(001)-oriented tetragonal VPd surface in P4/nmm, tetragonal, 11.9 Å thick film; BEEF-vdW; workfunction 5.0 eV
(100)-oriented tetragonal YCuBi2 surface in P4/nmm, tetragonal, 9.0 Å thick film; DFT-r2SCAN; workfunction 3.9 eV
WRh2Co, (100) film, about 8 Å thick ({0001} on the underlying hexagonal axes); DFT-r2SCAN (remark: doubtful); workfunction 5.2 eV
(10-11)-oriented rhombohedral Pt4Ag surface in R-3m, rhombohedral, 9.5 Å thick film; BEEF-vdW; workfunction 5.5 eV
(100)-oriented tetragonal Pd2AuIn2 surface in P4/mbm, tetragonal, 11.1 Å thick film; WC; workfunction 4.2 eV
Ca2MgPt2 in Immm, (100) surface, 8.6 Å film; DFT-PBEsol; workfunction 3.3 eV
ScHfRuCo in F-43m, (110) surface, 6.7 Å film; r²SCAN+rVV10; workfunction 4.3 eV
(001)-oriented orthorhombic La2PtPd2 surface in Immm, orthorhombic, 4.0 Å thick film; rev-vdW-DF2; workfunction 2.7 eV
(11-20)-oriented trigonal Fe2Si surface in P-3m1, trigonal, 5.8 Å thick film; DFT-HSE06 (remark: doubtful); workfunction 4.5 eV
(10-10)-oriented hexagonal CaVGe3 surface in P63/mmc, hexagonal, 5.3 Å thick film; DFT-HSE06; workfunction 4.0 eV
(10-10)-oriented C14 Nb2Ni3Si surface, 12.5 Å thick film; DFT-PBEsol; workfunction 4.2 eV
(110)-oriented cubic TaRuCoZn surface in F-43m, cubic, 16.9 Å thick film; DFT-r2SCAN; workfunction 4.7 eV
(100)-oriented tetragonal LaRhSiN surface in P4/nmm, tetragonal, 5.9 Å thick film; r²SCAN+SOC; workfunction 3.4 eV
(100)-oriented tetragonal HfNi7As2 surface in I4/mmm, tetragonal, 3.7 Å thick film; DFT-r2SCAN; workfunction 4.4 eV
(100)-oriented orthorhombic MoCoP surface in Pnma, orthorhombic, 8.6 Å thick film; DFT-r2SCAN; workfunction 4.9 eV
SrCu3Ge2 in C2/m, (110) surface, 11.6 Å film; r²SCAN+D3(BJ)-ATM; workfunction 3.4 eV
(11-20)-oriented rhombohedral ordered LaP0.5As0.5 surface in R-3m, rhombohedral, 6.4 Å thick film; DFT-PBEsol; workfunction 3.4 eV
TiNbNi in Ima2, (010) surface, 12.1 Å film; r²SCAN+rVV10; workfunction 3.6 eV
(10-10)-oriented hexagonal HfRh3Ge2 surface in P63/mmc, hexagonal, 11.0 Å thick film; DFT-PBEsol; workfunction 4.7 eV
(010)-oriented orthorhombic Ba2SrAg surface in Pnma, orthorhombic, 16.6 Å thick film; DFT-r2SCAN; workfunction 2.3 eV
B2 RhGa in Pm-3m, (110) surface, 8.5 Å film; DFT-r2SCAN; workfunction 4.9 eV
(110)-oriented cubic MoMn2Al surface in Fm-3m, cubic, 8.2 Å thick film; DFT-r2SCAN (remark: doubtful); workfunction 4.5 eV
(100)-oriented tetragonal Ti3In surface in I4/mmm, tetragonal, 8.0 Å thick film; r²SCAN+rVV10; workfunction 4.1 eV
(100)-oriented monoclinic Co2Cu5 surface in C2/m, monoclinic, 8.2 Å thick film; HSE12s; workfunction 4.3 eV